| compound | system | functional | remark | transition-state destabilisation relative to the clean surface, both energies referenced to the gas (positive = less stable) [eV] |
|---|---|---|---|---|
| reaction Ir(cod)(Cp)* → Ir(cyclo[CCH2CH2CHCHCH2CH2CH])(Cp)* + H* on Ir(111) precovered with 5.6 NH per nm² | 1.61 nm² cell, cod: 1,5-cyclooctadiene | RPBE//rev-vdW-DF2 | the layer has a lower arrangement that the search missed; the layer rearranges into a higher form than its reference, and a lower one may exist; the search may have missed a lower arrangement of the layer; it binds differently on the clean surface | 0.38 |
| the reaction Ru(dmbd)(CO)3* → Ru(dmbd)(CO)2* + CO* on Ru(10-15) precovered with 11.8 H per nm² | 1.69 nm² cell, dmbd: 2,3-dimethylbutadiene | rev-vdW-DF2 | this method missed its lab check on clean surfaces' barriers; the clean surface was searched harder than the layer; it binds differently on the clean surface | 2.19 |
| Mo(C6H6)(CO)3* → Mo(cyclo[CCHCHCHCHCH])(CO)3* + H* on NH-precovered Mo(110) (9.1 NH/nm²) | 1.75 nm² cell | rev-vdW-DF2 | this method missed its lab check on clean surfaces' barriers; the barrier may be too high, as the path starts above the reactants' lowest state; counts from the reactant's rearranged layer; the top may be too high, as its layer is in a higher form than the reactant's; it binds differently on the clean surface | 1.90 |
| the reaction (CH3)3CNH2* → CH3C(CH2)(CH3)NH2* + H* on Rh(111) precovered with 1.9 acac per nm² | 1.57 nm² cell, acac: acetylacetonate | r2SCAN+rVV10//rev-vdW-DF2 | the same calculation in rev-vdW-DF2 missed its lab check on clean surfaces' barriers; the slab's lower magnetic state isn't used; the clean surface's cell may differ in width | 0.10 |
| SiH3Cl* → SiH3* + Cl* on the Si-terminated tetragonal WSi2(112) surface with 4.8 CH3/nm² preadsorbed | 1.24 nm² cell | optB88-vdW//rev-vdW-DF2 | the same calculation in rev-vdW-DF2 missed its lab check on clean surfaces' barriers; the barrier may be too high, as the path starts above the reactants' lowest state; the surface itself rearranges; the layer rearranges into a higher form than its reference, and a lower one may exist; DFT didn't follow the whole path; it binds differently on the clean surface | 1.28 |